{"compound": "magnesium lead tin sulfide Mg2Pb2SnS5", "space_group": "#160", "method": "DFT-HSE06", "calculated min. direct gap [eV]": 1.238}